{"formula": "NaBC", "sg": "P63/mmc", "case": "Ge substituting for B, 1 in 18", "xc": "r2SCAN meta-GGA", "substitution energy [eV]": 3.35}
{"formula": "Nb2PdPtGe2", "sg": "Pmc21", "xc": "r2SCAN+SOC", "density of states within about 0.4 eV of the Fermi level [states/eV per atom]": 0.548, "energy of mixing from NbPtGe and NbPdGe in the Pnma structure [meV/atom]": -6.269}
{"formula": "Rb2NaIrCl6", "sg": "P-3m1", "case": "(11-20) surface, slab thickness = 10.5 Å", "xc": "r2SCAN+SOC", "surface energy [J/m2]": 0.18}
{"formula": "Ga7P2As4Sb", "sg": "R3m", "case": "lead-for-gallium substitution (site 3 of 7), 1/21 substitution", "xc": "rev-vdW-DF2", "remark": "doubtful", "net spin moment of the cell [μB]": 0.001, "largest spin moment on one atom [μB]": 0.000}
{"formula": "TaSnPtS6", "sg": "Cm", "case": "2D slab, 1L", "xc": "r2SCAN+rVV10", "density of states within about 0.2 eV of the Fermi level [states/eV per atom]": 0.390}
{"formula": "Ruddlesden–Popper Sr3Ti2O7", "sg": "I4/mmm", "case": "Mg substituting for Ti, 1 in 8", "xc": "GGA-PBEsol", "remark": "doubtful: the moment doesn't fit the electron count, so bands are partly filled on this k-mesh", "net spin moment of the cell [μB]": 1.719, "largest spin moment on one atom [μB]": 0.173}
{"formula": "MgSc5Ir4", "sg": "P4/mmm", "case": "(110) surface, 8.9 Å film", "xc": "r2SCAN+D3(BJ)", "density of states within about 0.2 eV of the Fermi level [states/eV per atom]": 0.692}
{"formula": "Mg8Pd2Sn3", "sg": "Cmmm", "xc": "r2SCAN+rVV10", "density of states within about 0.4 eV of the Fermi level [states/eV per atom]": 0.303}
{"formula": "ScHf3Zr2", "sg": "P-62m", "case": "neutral zirconium on the scandium site, 48 atoms/cell", "xc": "r2SCAN meta-GGA", "density of states within about 0.4 eV of the Fermi level [states/eV per atom]": 0.798}
{"formula": "TeSeF", "sg": "P-1", "xc": "SevenNet-0+D3(BJ) (machine-learned potential)", "remark": "doubtful: it relaxed to a cell whose proportions differ from the given one's by over 8%", "lowest optical phonon at the zone centre (negative if imaginary) [cm⁻¹]": 19.17}
{"formula": "CoAuAgSn2", "sg": "P3m1", "case": "(11-20) surface, 8.7 Å film", "xc": "HSE06 hybrid DFT", "density of states within about 0.2 eV of the Fermi level [states/eV per atom]": 0.300, "spin polarisation near the Fermi level [%]": 3.48, "largest spin moment on one atom [μB]": 1.990}
{"formula": "InGaPAs", "sg": "Pmm2", "case": "(010) surface, slab thickness = 14.2 Å", "xc": "HSE06 hybrid DFT", "mean distance to the nearest neighbour [Å]": 2.468, "distance between the film's outermost nuclei [Å]": 12.70, "shortest distance between two atoms [Å]": 2.343}
{"formula": "ferroelectric LiTaO3", "sg": "R3c", "expt.": "band gap 4.7 eV", "xc": "SOGGA11-X", "calculated widest gap near the Fermi level [eV]": 7.559, "calculated gap between filled and empty levels [eV]": 7.559}
{"formula": "SnC7", "sg": "P-43m", "xc": "MACE-MPA-0 (machine-learned potential)", "formation energy [eV/atom]": 1.31}
{"formula": "LuAlB2O6", "sg": "R-3", "case": "nitrogen-for-oxygen substitution, 1/24 substitution", "xc": "HSE06 hybrid DFT", "substitution energy [eV]": 5.20}
{"formula": "SrAgCrTe3", "sg": "P21/m", "case": "(001) surface, slab thickness = 9.4 Å", "xc": "GGA-PBEsol", "calculated band gap [eV]": 0.00}
{"formula": "Ag3NO3Se", "sg": "R3c", "case": "tin-for-nitrogen substitution, 1/4 substitution", "xc": "HSE06 hybrid DFT", "remark": "doubtful: it includes the strain energy of another functional's geometry", "substitution energy [eV]": 0.04}
{"formula": "Ba2ZnO3", "sg": "C2/c", "case": "Si substituting for O (site 1 of 4), 1 in 12", "xc": "HSE12s", "calculated widest gap near the Fermi level [eV]": 1.580, "calculated gap between filled and empty levels [eV]": 1.580}
{"formula": "WMoS4", "sg": "Cmm2", "case": "2D slab, 3-layer stack", "xc": "HSE06+D3(BJ)", "ionization potential [eV]": 5.73}
{"formula": "Nb2Mo2WAl", "sg": "Cm", "xc": "PET-OMat-S (machine-learned potential)", "shear modulus (Hill average) [GPa]": 62.17, "Young's modulus (Hill average) [GPa]": 168.5, "highest zone-centre vibration of the computed cell [cm⁻¹]": 308.8, "energy of mixing from Mo4WAl and Nb4WAl in the C2/m structure [meV/atom]": 4.164, "Poisson's ratio (Hill average)": 0.355, "longitudinal speed of sound in a polycrystal [km/s]": 5.323}
{"formula": "Zr4Zn6Al3Sn3", "sg": "Fmmm", "xc": "SevenNet-l3i5 (machine-learned potential)", "transverse speed of sound in a polycrystal [km/s]": 2.064, "elastic Debye temperature [K]": 262.5}
{"formula": "Zn2SiO4-V", "sg": "Imma", "case": "Ni substituting for Si, 1 in 4", "xc": "r2SCAN meta-GGA", "lattice constant a [Å]": 5.751, "lattice constant b [Å]": 11.59, "lattice constant c [Å]": 8.415, "mean distance from the doped site to its 4 nearest neighbours [Å]": 1.839, "change in volume per atom [%]": 1.382}
{"formula": "LiMgN", "sg": "F-43m", "case": "(110) surface, 7.0 Å film", "xc": "r2SCAN meta-GGA", "electron affinity [eV]": 2.44}
{"formula": "MgNi2Si2", "case": "(100) thin film, film thickness ~11 Å, plane indexed on the ordered lattice", "xc": "r2SCAN meta-GGA", "density of states within about 0.2 eV of the Fermi level [states/eV per atom]": 0.430}
{"formula": "LaY2Ga6", "sg": "R-3m", "xc": "r2SCAN meta-GGA", "volume [Å³/atom]": 21.9}
{"formula": "Zr2CoGe", "sg": "P21/m", "case": "(110) surface, slab thickness = 9.0 Å", "xc": "r2SCAN meta-GGA", "calculated band gap [eV]": 0.00}
{"formula": "ScBiO4", "sg": "P2/c", "case": "(001) surface, slab thickness = 8.0 Å", "xc": "MACE-MPA-0+D3(BJ) (machine-learned potential)", "surface energy [J/m2]": 1.28}
{"formula": "Ba6PtS5", "sg": "C2/m", "case": "chlorine-for-sulfur substitution (site 3 of 3), 1/15 substitution", "xc": "r2SCAN+rVV10", "remark": "doubtful: the moment doesn't fit the electron count, so bands are partly filled on this k-mesh", "net spin moment of the cell [μB]": 0.623, "largest spin moment on one atom [μB]": 0.014}
{"formula": "BaSn2Te3", "sg": "P-1", "case": "(010) surface, slab thickness = 7.0 Å", "xc": "HSE06 hybrid DFT", "remark": "doubtful: it includes the strain energy of another functional's geometry", "surface energy [J/m2]": 0.38}
{"formula": "NbZn7Se8", "sg": "Cm", "case": "small pair separation", "xc": "HSE06 hybrid DFT", "remark": "doubtful", "largest spin moment on one atom [μB]": 2.033}
{"formula": "RbTaSBr4", "sg": "C2", "case": "neutral bromine on the sulfur site, 28 atoms/cell", "xc": "rVV10", "net spin moment of the cell [μB]": 1, "largest spin moment on one atom [μB]": 0.383}
{"formula": "Ba2TiRuO6", "sg": "I4/mmm", "case": "neutral vacancy on the oxygen sublattice, 30 atoms/cell", "xc": "r2SCAN meta-GGA", "mean outward shift of the defect site's first shell of neighbours [Å]": 0.130, "largest shift of a host atom [Å]": 0.222}